Within r2SCAN, tetragonal Au<sub>2</sub>GaYZn (space group I-4m2) is found to have an Y 4d contribution to N(E<sub>F</sub>) in states per eV per Y atom of 0.71, an Au 5d contribution to N(E<sub>F</sub>) in states per eV per Au atom of 0.083, a Zn 3d contribution to N(E<sub>F</sub>) in states per eV per Zn atom of 0.009, a Ga 4s contribution to N(E<sub>F</sub>) in states per eV per Ga atom of 0.057 and a Ga 4p contribution to N(E<sub>F</sub>) in states per eV per Ga atom of 0.61.
orthorhombic Al<sub>10</sub>CaCu<sub>2</sub> (space group Fmmm) was studied in r2SCAN, where its Ca 3d contribution to N(E<sub>F</sub>) in states per eV per Ca atom equals 0.26, its Cu 3d contribution to N(E<sub>F</sub>) in states per eV per Cu atom equals 0.083 and its Al 3p contribution to N(E<sub>F</sub>) in states per eV per Al atom equals 0.24.
Within r2SCAN, cubic AsTh (space group Pm-3m) is found to have a Th 6d contribution to N(E<sub>F</sub>) in states per eV per Th atom of 0.73, a Th 5f contribution to N(E<sub>F</sub>) in states per eV per Th atom of 0.16, an As 4s contribution to N(E<sub>F</sub>) in states per eV per As atom of 0.001 and an As 4p contribution to N(E<sub>F</sub>) in states per eV per As atom of 0.076.
MgPt5Bi (space group P4/mmm) was studied in r2SCAN, where its Pt 5d contribution to N(E<sub>F</sub>) in states per eV per Pt atom equals 0.46, its Bi 6s contribution to N(E<sub>F</sub>) in states per eV per Bi atom equals 0.024 and its Bi 6p contribution to N(E<sub>F</sub>) in states per eV per Bi atom equals 0.26.
Within r2SCAN, monoclinic CS<sub>3</sub>Ta<sub>3</sub> (space group P2<sub>1</sub>/m) is found to have a Ta 5d contribution to N(E<sub>F</sub>) in states per eV per Ta atom of 0.47, a C 2p contribution to N(E<sub>F</sub>) in states per eV per C atom of 0.048 and a S 3p contribution to N(E<sub>F</sub>) in states per eV per S atom of 0.10.
hexagonal B<sub>4</sub>HfNb (space group P6/mmm) was studied in r2SCAN, where its Hf 5d contribution to N(E<sub>F</sub>) in states per eV per Hf atom equals 0.30, its Nb 4d contribution to N(E<sub>F</sub>) in states per eV per Nb atom equals 0.65 and its B 2p contribution to N(E<sub>F</sub>) in states per eV per B atom equals 0.084.
orthorhombic LaMg<sub>14</sub>Y (space group Amm2) was studied in r2SCAN, where its La 5d contribution to N(E<sub>F</sub>) in states per eV per La atom equals 1.69, its La 4f contribution to N(E<sub>F</sub>) in states per eV per La atom equals 0.090 and its Y 4d contribution to N(E<sub>F</sub>) in states per eV per Y atom equals 1.42.
Within r2SCAN, ScCo2SiB (space group I4mm) is found to have a Sc 3d contribution to N(E<sub>F</sub>) in states per eV per Sc atom of 0.45, a Co 3d contribution to N(E<sub>F</sub>) in states per eV per Co atom of 0.44, a Si 3p contribution to N(E<sub>F</sub>) in states per eV per Si atom of 0.17 and a B 2p contribution to N(E<sub>F</sub>) in states per eV per B atom of 0.11.
La6CoRu (space group R-3) was studied in r2SCAN, where its La 5d contribution to N(E<sub>F</sub>) in states per eV per La atom equals 0.86, its La 4f contribution to N(E<sub>F</sub>) in states per eV per La atom equals 0.079, its Co 3d contribution to N(E<sub>F</sub>) in states per eV per Co atom equals 0.30 and its Ru 4d contribution to N(E<sub>F</sub>) in states per eV per Ru atom equals 0.23.
Within r2SCAN, cubic Al<sub>16</sub>Hf<sub>6</sub>Pt<sub>7</sub> (space group Fm-3m) is found to have a Hf 5d contribution to N(E<sub>F</sub>) in states per eV per Hf atom of 0.51, a Pt 5d contribution to N(E<sub>F</sub>) in states per eV per Pt atom of 0.11 and an Al 3p contribution to N(E<sub>F</sub>) in states per eV per Al atom of 0.19.
Within r2SCAN+U, Ti2O3F (space group Pmn21) is found to have a Ti 3d contribution to N(E<sub>F</sub>) in states per eV per Ti atom of 0.63, an O 2p contribution to N(E<sub>F</sub>) in states per eV per O atom of 0.039 and a F 2p contribution to N(E<sub>F</sub>) in states per eV per F atom of 0.024.
rhombohedral Ti<sub>2</sub>Zn<sub>9</sub>Zr (space group R-3m) was studied in r2SCAN, where its Zr 4d contribution to N(E<sub>F</sub>) in states per eV per Zr atom equals 1.37, its Ti 3d contribution to N(E<sub>F</sub>) in states per eV per Ti atom equals 0.94 and its Zn 3d contribution to N(E<sub>F</sub>) in states per eV per Zn atom equals 0.010.
cubic Co<sub>2</sub>MnSn (space group Fm-3m) was studied in r2SCAN, where its Co 3d contribution to N(E<sub>F</sub>) in states per eV per Co atom equals 0.43, its Mn 3d contribution to N(E<sub>F</sub>) in states per eV per Mn atom equals 0.32, its Sn 5s contribution to N(E<sub>F</sub>) in states per eV per Sn atom equals 0.025 and its Sn 5p contribution to N(E<sub>F</sub>) in states per eV per Sn atom equals 0.18.
Ba2ZnGa2 (space group Immm) was studied in r2SCAN, where its Ba 5d contribution to N(E<sub>F</sub>) in states per eV per Ba atom equals 0.64, its Zn 3d contribution to N(E<sub>F</sub>) in states per eV per Zn atom equals 0.012, its Ga 4s contribution to N(E<sub>F</sub>) in states per eV per Ga atom equals 0.017 and its Ga 4p contribution to N(E<sub>F</sub>) in states per eV per Ga atom equals 0.57.
Y2Mg3Zn2 (space group C2/m) was studied in r2SCAN, where its Y 4d contribution to N(E<sub>F</sub>) in states per eV per Y atom equals 1.47 and its Zn 3d contribution to N(E<sub>F</sub>) in states per eV per Zn atom equals 0.012.
Within r2SCAN, orthorhombic Ag<sub>2</sub>Ba<sub>3</sub>Sn<sub>7</sub> (space group Cmmm) is found to have a Ba 5d contribution to N(E<sub>F</sub>) in states per eV per Ba atom of 0.42, an Ag 4d contribution to N(E<sub>F</sub>) in states per eV per Ag atom of 0.068, a Sn 5s contribution to N(E<sub>F</sub>) in states per eV per Sn atom of 0.057 and a Sn 5p contribution to N(E<sub>F</sub>) in states per eV per Sn atom of 0.44.
orthorhombic CaMgPtSn (space group Cmc2<sub>1</sub>) was studied in r2SCAN, where its Ca 3d contribution to N(E<sub>F</sub>) in states per eV per Ca atom equals 0.32, its Pt 5d contribution to N(E<sub>F</sub>) in states per eV per Pt atom equals 0.15, its Sn 5s contribution to N(E<sub>F</sub>) in states per eV per Sn atom equals 0.029 and its Sn 5p contribution to N(E<sub>F</sub>) in states per eV per Sn atom equals 0.39.
Within r2SCAN, hexagonal B<sub>4</sub>CrTa (space group P6/mmm) is found to have a Ta 5d contribution to N(E<sub>F</sub>) in states per eV per Ta atom of 0.33, a Cr 3d contribution to N(E<sub>F</sub>) in states per eV per Cr atom of 0.59 and a B 2p contribution to N(E<sub>F</sub>) in states per eV per B atom of 0.060.
orthorhombic CaIn<sub>6</sub>Sc<sub>5</sub> (space group Immm) was studied in r2SCAN, where its Ca 3d contribution to N(E<sub>F</sub>) in states per eV per Ca atom equals 0.29, its Sc 3d contribution to N(E<sub>F</sub>) in states per eV per Sc atom equals 0.90, its In 5s contribution to N(E<sub>F</sub>) in states per eV per In atom equals 0.037 and its In 5p contribution to N(E<sub>F</sub>) in states per eV per In atom equals 0.16.
CeFe2Si2 (space group I4/mmm) was studied in r2SCAN, where its Ce 5d contribution to N(E<sub>F</sub>) in states per eV per Ce atom equals 0.26, its Ce 4f contribution to N(E<sub>F</sub>) in states per eV per Ce atom equals 1.58, its Fe 3d contribution to N(E<sub>F</sub>) in states per eV per Fe atom equals 0.25 and its Si 3p contribution to N(E<sub>F</sub>) in states per eV per Si atom equals 0.10.
trigonal Mg<sub>3</sub>Pd<sub>4</sub>Y<sub>2</sub> (space group P-3m1) was studied in r2SCAN, where its Y 4d contribution to N(E<sub>F</sub>) in states per eV per Y atom equals 0.86 and its Pd 4d contribution to N(E<sub>F</sub>) in states per eV per Pd atom equals 0.17.
orthorhombic AsCMn<sub>3</sub> (space group Cmcm) was studied in r2SCAN, where its Mn 3d contribution to N(E<sub>F</sub>) in states per eV per Mn atom equals 0.43, its C 2p contribution to N(E<sub>F</sub>) in states per eV per C atom equals 0.17, its As 4s contribution to N(E<sub>F</sub>) in states per eV per As atom equals 0.017 and its As 4p contribution to N(E<sub>F</sub>) in states per eV per As atom equals 0.19.
Within r2SCAN, tetragonal Ge<sub>3</sub>Ni<sub>4</sub>TiY<sub>2</sub> (space group P-4m2) is found to have an Y 4d contribution to N(E<sub>F</sub>) in states per eV per Y atom of 0.58, a Ti 3d contribution to N(E<sub>F</sub>) in states per eV per Ti atom of 1.15, a Ni 3d contribution to N(E<sub>F</sub>) in states per eV per Ni atom of 0.41, a Ge 4s contribution to N(E<sub>F</sub>) in states per eV per Ge atom of 0.023 and a Ge 4p contribution to N(E<sub>F</sub>) in states per eV per Ge atom of 0.30.
Within r2SCAN+U+rVV10, monoclinic AmBr<sub>6</sub>Cu (space group C2/m) is found to have a Cu 3d contribution to N(E<sub>F</sub>) in states per eV per Cu atom of 0.009, an Am 6d contribution to N(E<sub>F</sub>) in states per eV per Am atom of 0.004, an Am 5f contribution to N(E<sub>F</sub>) in states per eV per Am atom of 0.70 and a Br 4p contribution to N(E<sub>F</sub>) in states per eV per Br atom of 0.12.
rhombohedral Mo<sub>8</sub>ScZr<sub>3</sub> (space group R3m) was studied in r2SCAN, where its Sc 3d contribution to N(E<sub>F</sub>) in states per eV per Sc atom equals 0.43, its Zr 4d contribution to N(E<sub>F</sub>) in states per eV per Zr atom equals 0.49 and its Mo 4d contribution to N(E<sub>F</sub>) in states per eV per Mo atom equals 0.47.
monoclinic ClORb<sub>4</sub> (space group C2/c) was studied in r2SCAN+rVV10, where its O 2p contribution to N(E<sub>F</sub>) in states per eV per O atom equals 0.089 and its Cl 3p contribution to N(E<sub>F</sub>) in states per eV per Cl atom equals 0.033.
Within r2SCAN, tetragonal In<sub>3</sub>La<sub>2</sub>Pt<sub>4</sub>Sn (space group P-4m2) is found to have a La 5d contribution to N(E<sub>F</sub>) in states per eV per La atom of 0.84, a La 4f contribution to N(E<sub>F</sub>) in states per eV per La atom of 0.10, a Pt 5d contribution to N(E<sub>F</sub>) in states per eV per Pt atom of 0.25, an In 5s contribution to N(E<sub>F</sub>) in states per eV per In atom of 0.070, an In 5p contribution to N(E<sub>F</sub>) in states per eV per In atom of 0.54 and a Sn 5s contribution to N(E<sub>F</sub>) in states per eV per Sn atom of 0.024.
Ru6GaAl5 (space group Immm) was studied in r2SCAN, where its Ru 4d contribution to N(E<sub>F</sub>) in states per eV per Ru atom equals 1.35, its Ga 4s contribution to N(E<sub>F</sub>) in states per eV per Ga atom equals 0.009, its Ga 4p contribution to N(E<sub>F</sub>) in states per eV per Ga atom equals 0.15 and its Al 3p contribution to N(E<sub>F</sub>) in states per eV per Al atom equals 0.15.
hexagonal Ni<sub>2</sub>SnTe (space group P-6m2) was studied in r2SCAN, where its Ni 3d contribution to N(E<sub>F</sub>) in states per eV per Ni atom equals 0.47, its Sn 5s contribution to N(E<sub>F</sub>) in states per eV per Sn atom equals 0.10, its Sn 5p contribution to N(E<sub>F</sub>) in states per eV per Sn atom equals 0.20, its Te 5s contribution to N(E<sub>F</sub>) in states per eV per Te atom equals 0.023 and its Te 5p contribution to N(E<sub>F</sub>) in states per eV per Te atom equals 0.40.
Within r2SCAN, monoclinic AuLaRh (space group P2<sub>1</sub>/c) is found to have a La 5d contribution to N(E<sub>F</sub>) in states per eV per La atom of 0.38, a La 4f contribution to N(E<sub>F</sub>) in states per eV per La atom of 0.039, a Rh 4d contribution to N(E<sub>F</sub>) in states per eV per Rh atom of 0.38 and an Au 5d contribution to N(E<sub>F</sub>) in states per eV per Au atom of 0.058.
Ag2Au5Zn5 (space group C2/m) was studied in r2SCAN, where its Ag 4d contribution to N(E<sub>F</sub>) in states per eV per Ag atom equals 0.044, its Au 5d contribution to N(E<sub>F</sub>) in states per eV per Au atom equals 0.062 and its Zn 3d contribution to N(E<sub>F</sub>) in states per eV per Zn atom equals 0.005.
Within r2SCAN, tetragonal Ga<sub>16</sub>Ir<sub>3</sub>La<sub>4</sub> (space group P4/mmm) is found to have a La 5d contribution to N(E<sub>F</sub>) in states per eV per La atom of 0.16, a La 4f contribution to N(E<sub>F</sub>) in states per eV per La atom of 0.058, an Ir 5d contribution to N(E<sub>F</sub>) in states per eV per Ir atom of 0.16, a Ga 4s contribution to N(E<sub>F</sub>) in states per eV per Ga atom of 0.025 and a Ga 4p contribution to N(E<sub>F</sub>) in states per eV per Ga atom of 0.12.